r2SCAN meta-GGA run on USn [R3̄m], under uniaxial strain of +2.4% in the [0001] direction finished: D(E) averaged from about 0.2 eV below to about 0.2 eV above EF = 1.261 states/eV per atom, Fermi-surface average of vF = 3.310 10⁵ m/s, spin polarization around the Fermi energy = 64.01 %, maximum atom-resolved spin moment = 2.061 Bohr magnetons, uniaxial stress (tension positive) = 3.961 GPa
DFT (PBEsol) run on Mn₃In₂Si [Cmmm] (remark: without LO-TO splitting) finished: highest phonon wavenumber at q = 0 (without LO–TO splitting) = 389 cm⁻¹
DFT (PBEsol) run on Ca₃TaO₆ [C2/m], (100) in-plane biaxial strain of +4.5% finished: D(E) averaged from about 0.2 eV below to about 0.2 eV above EF = 0.881 states/eV per atom, E(ε) − E(0) = 31.31 meV atom⁻¹, average in-plane normal stress (+ tensile, − compressive) = 8.343 GPa
rVV10 run on VHf₃S₇Se [P3m1] finished: maximum atom-resolved spin moment = 1.120 Bohr magnetons
r2SCAN+D4 run on InGa₂Sb₃As₆ [P3m1] finished: D(E) averaged from about 0.4 eV below to about 0.4 eV above EF = 0.301 states/eV per atom
r2SCAN+SOC run on Sc₃Hf₂N₄ [R3̄m] finished: D(E) averaged from about 0.2 eV below to about 0.2 eV above EF = 0.316 states/eV per atom
r2SCAN meta-GGA run on Li4CdN2 [C2/m], +2.4% biaxial strain in the (0001) plane finished: distance from lithium to the furthest atom in its first coordination sphere = 2.533 Å, ε⊥ (normal to the (0001) plane) = -0.716 %
r2SCAN meta-GGA run on Ba₂SrRu₃O₉ [R3̄m], at a pressure of 3 GPa finished: cell volume per atom = 13.1 Å3/atom